Calculated properties

1. (2×1)-reconstructed silicon (100) surface with one bromine atom bonded to each dimer atom, one impact of a neutral 50 eV Ar atom, incident at 30° from the normal, on a line that passes 1.79 Å from Br 2.1 Å above the top and 1.40 Å from Si at the top, slab at 0 K: r²SCAN (remark: not checked against measurements; one trajectory, not a mean) lasting energy change (of the relaxed slab and whatever left it, at rest, over the untouched slab and the free projectile) 3.51 eV
2. hafnium silicate (No. 141), vanadium substitutional on Hf, charge -1, spin 1, about Cs symmetry, nucleus: V with 7 O at 2.01 to 2.28 Å, part of the defect and with the most spin: HSE06 (remark: transition-metal guests' couplings missed their lab check; the orbital term is left out, and may be large) principal ⁵¹V hyperfine value (smallest in size) -81.4 MHz, principal ⁵¹V hyperfine value (middle in size) -183 MHz, principal ⁵¹V hyperfine value (largest in size) -192 MHz, core-polarization part of the isotropic ⁵¹V hyperfine coupling -244 MHz
3. titanium disilicide (No. 70), randomly distributed substitutional Pt on Ti sites, 2.9 defects per 100 lattice sites, i.e. 9% of the Ti sublattice, static lattice, directionally averaged: PBEsol + Kubo-Greenwood residual resistivity 125 μΩ cm, residual resistivity per defect concentration 44 μΩ cm per % of sites
4. thermal ALD of ZrSi2 on Si-terminated ZrSi2(021) (axes c < a < b) from Zr(N(CH3)2)3Cp, then Si2H6, doses: 10 Pa for 2 s then 100 Pa for 10 s, with 5 s purges: a mean-field microkinetic model on optB88-vdW//rev-vdW-DF2 (worse than guessing on published processes) (remark: this model missed its lab check; the model has no sink for the precursor's carbon, so any that stays limits growth; no growth of ZrSi2, with solid SiC favoured; that may be false, as this functional puts deposition too far uphill) net Si growth per cycle (400 °C) 0.016 atoms/nm², net Zr growth per cycle (400 °C) 0.0078 atoms/nm²
5. P-doped anatase TiO2 (4 P on Ti sites and 1 Ti vacancy per 16 formula units), most stable configuration found, fully relaxed cell, P1 symmetry: r²SCAN+rVV10 (remark: not checked against measurements) mean bond length of Ti 1.905 Å, shortest bond of Ti 1.764 Å, effective coordination number of Ti 5, largest displacement of Ti from its ideal site 0.60 Å, mean bond length of P 1.535 Å, shortest bond of P 1.482 Å
6. a parallel bilayer of CdCl2 on GaSe in AbbA BcA stacking, sites lettered from the bottom, anions in capitals, strained to a common lattice: r²SCAN+rVV10 (remark: not checked against measurements) interlayer spacing between the facing atomic planes 3.180 Å, electrostatic potential step (vacuum above minus below) 58.2 mV, interlayer shear mode of rigid layers 14.1 cm-1, interlayer breathing mode of rigid layers 28.1 cm-1, electron transfer from the lower layer to the upper -1.23 ×10¹² cm⁻²
7. reaction MoO2Br2* + SiI3* → MoO2Br* + SiBrI3* on Mo/Si-terminated tetragonal MoSi2(110): harmonic transition-state theory on r²SCAN+rVV10//rev-vdW-DF2 (remark: the same calculation in rev-vdW-DF2 missed its lab check on barriers; a much lower path may exist) log10 of the forward rate constant in s⁻¹ (200 °C, per site at unit coverages) -2.5, log10 of the forward rate constant in s⁻¹ (300 °C, per site at unit coverages) 0.2, log10 of the forward rate constant in s⁻¹ (400 °C, per site at unit coverages) 2.2, log10 of the backward rate constant in s⁻¹ (300 °C, per site at unit coverages) 7.0
8. Hf0.5Zr0.5O2(100) thin-film capacitor (tetragonal P42/nmc phase, Ru(0001) electrodes, short-circuited), 8 cation planes thick, ordered alloy, clamped to the polar phase's lattice, pseudocubic indices, fourfold axis in the plane along the polar phase's long axis, hcp Ru strained to fit the film, abrupt single-domain model, at the narrower of its two interfaces: r²SCAN+rVV10 (remark: not checked against measurements; the electrode is strained by up to 5.9%; the film reconstructed here) areal density of contacts from the film's Hf to the electrode's Ru 13.9 per nm², shortest length of contacts from the film's Hf to the electrode's Ru 2.94 Å, mean length of contacts from the film's Hf to the electrode's Ru 3.37 Å
9. splitting of surface-bound SiH2I2 into surface-bound SiHI2 and H on the Ni/Si-terminated (111) face of NiSi already carrying 7.8 adsorbed nickel atoms per square nanometer, lateral cell area: 1.16 nm²: harmonic transition-state theory on optB88-vdW//rev-vdW-DF2 (remark: the same calculation in rev-vdW-DF2 missed its lab check on clean surfaces' barriers; the surface itself rearranges; an adsorbate has partly split; an adsorbed state may be short-lived; it may split as it lands; the path may rise further; only an estimate, as no saddle converged; further bonds break past the saddle) log10 of the forward rate constant in s⁻¹ (200 °C) 10.5, log10 of the forward rate constant in s⁻¹ (300 °C) 10.9, log10 of the forward rate constant in s⁻¹ (400 °C) 11.3
10. H2O* on Ru(0001) at an acac precoverage of 2.5 nm⁻², 1.59 nm² cell, acac: acetylacetonate: rev-vdW-DF2 (remark: this method missed its lab check on clean surfaces) adsorption energy (negative if bound) -1.31 eV
11. α-quartz silica (No. 154), Ga substitutional on Si neighboring a Ge substitutional on Si (GaSi–GeSi), charge 0, spin 1/2, about C1 symmetry, nucleus: Si with 4 O at 1.60 to 1.62 Å, 3.62 Å from the atom with the most spin: r²SCAN on HSE06 geometries (remark: HSE06, which gave the structure, may spread the hole too far; the isotropic part lacks core polarization) isotropic ²⁹Si hyperfine coupling a 1.84 MHz, axial ²⁹Si hyperfine coupling b (A∥ = a + 2b) -0.30 MHz
12. the reaction Ir(EtCp)(chd)* → Ir(EtCp)* + chd* on Ir(211) precovered with 7.7 NH per nm², 1.82 nm² cell, chd: 1,3-cyclohexadiene: optB88-vdW//rev-vdW-DF2 (remark: the same calculation in rev-vdW-DF2 missed its lab check on clean surfaces' barriers; an adsorbate's ring lies on the surface, and has nearly left its metal; the barrier may be too high, as the path starts above the reactants' lowest state) activation barrier from the adsorbed reactant 1.06 eV
13. product complex of the gas-phase ligand exchange Ti(N(CH3)2)4 + AlI3 → Ti(N(CH3)2)3I + Al(N(CH3)2)I2, 2S+1 = 1: r²SCAN-D4//ωB97X-D3(BJ) (remark: not checked against measurements) enthalpy at 298 K relative to the separated reactants -201.5 kJ/mol
14. clean Nb(110), ordered monolayer of the thiol C8H18S (R-SH → RS* + ½ H2, R = octyl), 4.34 molecules per square nanometre, with 1 in the computational cell: rev-vdW-DF2 (remark: this kind of calculation missed its lab check; such changes were mostly too negative) change in work function on coating -2.13 eV
15. tetragonal barium titanate (No. 99), Pt substitutional on Ti (PtTi), at the chemical-potential limit giving the lowest formation energy, Δμ(Pt) = -0.12 eV, Δμ(Ti) = -8.43 eV (elemental references): r²SCAN with HSE06 band edges (remark: the perfect host is probably unstable at 0 K; not converged with the cell's size; not checked against measurements) formation energy with Fermi level at valence band top (charge +3) -2.13 eV
16. HfO2:Sc (12.5 cat%) in the monoclinic P21/c phase with compensating V_O on 3.12% of sites, in-plane lattice fixed to the polar phase's (001) plane at +2% biaxial strain, most stable orientation of this phase, one Hf28Sc4O62 special quasirandom structure: r²SCAN (remark: not checked against measurements) energy relative to the polar Pca21 film -91.8 meV per formula unit
17. amorphous mixed oxide of indium, gallium and zinc in the atomic proportions 5:1:6, O atom (bonded to 2 In and 2 Zn; 2.97 Å from the defect) at an O vacancy holding two H (charge +2; as one H on metal and a hydroxyl; the missing O was bonded to 4 Zn; nearest metals Zn at 1.9 Å, Zn at 1.9 Å, Zn at 2.0 Å, Zn at 2.0 Å and Ga at 3.6 Å): LAK on r²SCAN geometries (remark: such values missed their lab check; a learned potential made the glass) quadrupole coupling C_Q of ¹⁷O 2.83 MHz
18. the aqueous cleavage of the Si-Sb bond of SiF3-SbH2 (a cluster model of antimony-doped silicon) by OH⁻, 3 further explicit waters, etchant at 1 mol/L, associative path: ωB97M-V/C-PCM//B3LYP-D4 (remark: this method missed its lab check) Gibbs energy of the reactant complex relative to the separated reactants (25 °C) 44.3 kJ/mol, Gibbs energy of the first intermediate relative to the separated reactants (adduct, 25 °C) -77.1 kJ/mol, Gibbs energy of the second transition state relative to the separated reactants (Si-Sb breaks, 25 °C) -57.2 kJ/mol, Gibbs energy of the second intermediate relative to the separated reactants (with the bond broken and a new group on the center, 25 °C) -77.8 kJ/mol, Gibbs energy of the third intermediate relative to the separated reactants (with the bond broken and a new group on the center, 25 °C) -59.4 kJ/mol, Gibbs energy of the fourth transition state relative to the separated reactants (H transfer, 25 °C) -49.4 kJ/mol
19. NH2 adspecies on the Si termination of Mo5Si3(110): RPBE//rev-vdW-DF2 (remark: the same calculation in rev-vdW-DF2 missed its lab check) formation energy (against NH3(g) and H2(g)) -0.76 eV
20. ordered Mg0.125Zn0.875Se (No. 216), Fe interstitial (Fe_i), ordered alloy, under the most favorable growth conditions for the defect, Δμ_Fe = 0 eV relative to the elemental phase: r²SCAN with HSE06 band edges (remark: a lower state may be missing; not checked against measurements) formation energy with Fermi level at valence band top (charge +2) -0.13 eV, formation energy with Fermi level at valence band top (charge +1) 0.94 eV, formation energy with Fermi level at valence band top (charge 0) 3.38 eV, formation energy with Fermi level in mid gap 2.19 eV
21. HfO2(-111) (monoclinic, fluorinated, 18.3 F/nm²), one impact of a neutral 25 eV F atom, perpendicular incidence, target point 0.1 Å from the highest Hf, line 0.54 Å from F lying 1.8 Å above the top and 0.10 Å from Hf lying at the top, substrate at 0 K, snapshot at the projectile's force maximum: PBEsol on r²SCAN geometries (remark: not checked against measurements; one trajectory, not a mean) potential energy (relative to the slab at rest and the projectile far away) 9.72 eV
22. one Ca atom on free-standing monolayer 1H-WSe2 with two neighbouring Se vacancies in the upper face: r²SCAN+rVV10 (remark: not checked against measurements; assumes that the spin changes freely) barrier to pass through the sheet from where it lands (from above) 5.10 eV, barrier to pass through the sheet from where it lands (from below) 3.82 eV
23. reaction Rh(CH2CHCHCH2)(Cp)* → Rh(Cp)* + CH2CHCHCH2* on Rh(111) precovered with 1.9 (Cp) per nm², lateral cell area: 1.57 nm²: harmonic transition-state theory on RPBE//rev-vdW-DF2 (remark: the barrier may be too high, as the path starts above the reactants' lowest state; DFT didn't follow the whole path; may be too fast, as any rise to the separated fragments isn't counted) log10 of the reaction probability per collision from the gas (300 °C, if the layer doesn't block it) -31.8
24. the gas-phase ligand exchange InF3 + SiCl4 → InClF2 + SiCl3F: ωB97M-V//ωB97X-D3(BJ) Eckart tunneling factor at the highest transition state (100 °C) 1, Eckart tunneling factor at the highest transition state (200 °C) 1, Eckart tunneling factor at the highest transition state (300 °C) 1, Eckart tunneling factor at the highest transition state (400 °C) 1
25. wurtzite AlN (P63mc), Ti on Al's site next to interstitial H, charge -1, spin 1/2, about Cs symmetry, nucleus: Ti with 1 H at 1.73 Å and 4 N at 1.99 to 2.13 Å, part of the defect and with the most spin: r²SCAN on HSE06 geometries (remark: not checked against measurements) quadrupole coupling eQVzz/h of ⁴⁷Ti -55.8 MHz
26. Ge-Ge bond of the germanium cluster model GeH(OH)2-GeH3 undergoing oxidation by H2O2 plus HCl in aqueous solution, microsolvated by 3 additional waters, 1 M etchant with its components preassociated, oxidation via a stepwise route: ωB97M-V/SMD//B3LYP-D4 (remark: this method missed its lab check; B3LYP-D4 and ωB97M-V disagree, so the saddle may be misplaced; probably too high, as this functional overestimates saddles with a long O-O bond; ωB97M-V's barriers for Ge and SiGe are far above those from measured etch rates) gas-phase electronic part of the Gibbs energy barrier at 25 °C 37.6 kJ/mol, continuum solvation part of the Gibbs energy barrier at 25 °C 48.9 kJ/mol, zero-point part of the Gibbs energy barrier at 25 °C -1.1 kJ/mol, thermal enthalpy part of the Gibbs energy barrier at 25 °C -0.9 kJ/mol, entropic (-TΔS) part of the Gibbs energy barrier at 25 °C 56.5 kJ/mol
27. gaseous SiF2(OtBu), name: (tert-butoxo)difluorosilicon: binary-encounter-Bethe (BEB) theory on G0W0 levels//ωB97X-D3(BJ) (remark: not checked against measurements) electron-impact ionization rate coefficient (Maxwellian electrons, kT = 2 eV) 2.1e-16 m³/s, electron-impact ionization rate coefficient (Maxwellian electrons, kT = 3 eV) 2.1e-15 m³/s, electron-impact ionization rate coefficient (Maxwellian electrons, kT = 5 eV) 1.6e-14 m³/s, electron-impact ionization rate coefficient (Maxwellian electrons, kT = 10 eV) 9.9e-14 m³/s
28. bare GaN(10-10), surface Ga atom (bonded to 3 N, and to F of the adsorbate; 0.1 Å above the adsorbate-free surface's top heavy atom; one of 2 alike) beside reacted SF6 (split into F3S (on N), F (on N) and 2 × F (on Ga)), coverage 1.01 per nm²: r²SCAN on r²SCAN+rVV10 geometries (remark: other products may be lower) Bader charge of Ga (ground state) 1.76 e, Bader charge of Ga (with the core hole, counting its charge) 2.10 e, range of the initial-state Ga 2p3/2 shifts over the like atoms (highest less lowest) 0.16 eV
29. baddeleyite (zirconia), Sc substitutional on Zr neighboring a Ta substitutional on Zr (ScZr–TaZr), charge -1, spin 1/2, about C1 symmetry, nucleus: Ta with 7 O at 2.02 to 2.24 Å, part of the defect and with the most spin: PBEsol on HSE06 geometries (remark: transition-metal guests' couplings missed their lab check; the orbital term is left out, and may be large; the isotropic part lacks core polarization) axial ¹⁸¹Ta hyperfine coupling b (A∥ = a + 2b) 47.6 MHz
30. amorphous gallium zinc oxide with an atomic Ga:Zn ratio of 5:1, Zn atom (bonded to 5 O; 3.86 Å from the defect) at an O vacancy (charge +2; the missing O was bonded to 3 Ga; nearest metals Ga at 2.0 Å, Ga at 2.2 Å, Ga at 2.2 Å, Ga at 3.1 Å and Ga at 3.6 Å): r²SCAN (remark: such values missed their lab check; a learned potential made the glass) quadrupole coupling C_Q of ⁶⁷Zn -11.7 MHz, field-gradient asymmetry η 0.72
31. amorphous indium zinc oxide with an atomic In:Zn ratio of 1:1, O atom (bonded to 3 In and 1 Zn; 2.71 Å from the defect) at an O vacancy holding two H (charge 0; as two H on metals; the missing O was bonded to 3 In; nearest metals In at 1.9 Å, In at 2.3 Å, In at 2.4 Å, Zn at 3.2 Å and Zn at 3.3 Å): r²SCAN (remark: such values missed their lab check; a learned potential made the glass; includes a lasting rearrangement of the glass; the sign means little, as η is near 1) quadrupole coupling C_Q of ¹⁷O -1.68 MHz, field-gradient asymmetry η 0.95
32. Al2O3/Al0.25Ga0.75N(0001) interface with a nearby aluminum vacancy, depth 0.8 Å in Al0.25Ga0.75N, interface 1 = Ga-polar (0001) Al0.25Ga0.75N meeting Al2O3, 3 N + 1 O nearest neighbours: r²SCAN (remark: one site in one model; the defect moves or rebonds away from this site; includes a wider rearrangement of the stack; not converged with the cell's size; the same calculation in HSE06 missed its lab check) transition level above valence band of Al0.25Ga0.75N (+3/+2) 0.95 eV